compound, space group, case, functional, remark, result, experiment
Na2PS4Tl, I-42m, -, r2SCAN, -, electron effective mass 1.38 m₀, -
RbScO2, P63/mmc, at 1.5 GPa, TPSSh, -, calculated band gap 4.57 eV, -
HgMgP4Sn2, I-4, uniaxially strained by +0.8% along [001], LAK, -, calculated band gap 1.37 eV, -
B8 MgTe, -, shear strain of +1.5% between the [1-100] and [11-20] directions, r2SCAN+D3(BJ)-ATM, -, calculated min. direct gap 2.845 eV, "unstrained MgTe (zincblende, F-43m): band gap = 3.4 eV (direct, low temperature)"
ClPSe, R3m, -, DD-PBE0, -, calculated min. direct gap 1.323 eV, -
Hf4Ga3Si5, Cm, -, r2SCAN, -, mean distance between the Hf site and its first-shell neighbors 2.877 Å, -
GeO2Sn, P4/nmm, uniaxially strained by +2% along [100], r2SCAN+rVV10, without LO-TO splitting, maximum zone-center phonon frequency (no LO-TO splitting) 556 cm-1, -
NbRu6Si4W, I4/mmm, uniaxially strained by +0.5% along [001], PET-OMAD-S (machine-learned potential), -, volume 13.2 Å³ per atom, -
AlAs2In3P2, P3m1, uniaxially strained by -4.5% along [1-100], GFN1-xTB (tight binding), -, lowest ω_opt(Γ) (< 0 if imaginary) 17.63 cm-1, -
Au2Cu4Pt, I4/mmm, -, r2SCAN+SOC, -, formation energy from the elements -0.03 eV/atom, -
Ba3MgO4, P6_3/mmc, -, PBEsol, doubtful: two programs disagree under PBEsol, direction-averaged hole mass m_h (harmonic mean) 0.895 m₀, -
GaIn4P5, I-4, -, PET-MAD-S 1.6 (machine-learned potential), without LO-TO splitting, maximum zone-center phonon frequency (no LO-TO splitting) 346 cm-1, -